Calculated properties

At the PBEsol level, Ca₂AuO₂Cl in R3̄m, #166 (remark: doubtful) shows a hole mass (harmonic mean over directions) of 6.927 m_e.

At the AK13 level, KGaGeSe₄ in I4̄, #82 (remark: doubtful) shows a hole mass (harmonic mean over directions) of 1.952 m_e.

According to PBEsol+D3(BJ), RbICl2 in P63/mmc has a hole mass (harmonic mean over directions) of 1.786 m_e, an elastic constant C11 of 11.35 GPa, an elastic constant C12 of 10.01 GPa, an elastic constant C13 of 12.59 GPa and an elastic constant C33 of 21.81 GPa.

According to TASK, Na₂Li₂SnO₄ in C2/m, #12 (remark: doubtful) has a hole mass (harmonic mean over directions) of 2.251 m_e.

According to r2SCAN, Ca₄N₂HI in R3̄m, #166 has a hole mass (harmonic mean over directions) of 0.751 m_e.

At the PBEsol level, Be₃HgS₃Se in R3m, #160 shows a hole mass (harmonic mean over directions) of 0.290 m_e, an elastic constant C11 of 129.1 GPa, an elastic constant C12 of 44.19 GPa, an elastic constant C13 of 44.82 GPa and an elastic constant C33 of 190.2 GPa.

At the r2SCAN+D3(BJ)-ATM level, RbScC₂S₆ in R3̄, #148 (remark: doubtful) shows a hole mass (harmonic mean over directions) of 1.247 m_e.

According to r2SCAN, Ag₂InGaTeSe₃ in P1, #1 has a hole mass (harmonic mean over directions) of 0.206 m_e, a highest zone-centre vibration of the computed cell of 230.9 cm⁻¹ and an energy of mixing from Ag2In2TeSe3 and Ag2Ga2TeSe3 in the C2 structure of 0.876 meV/atom.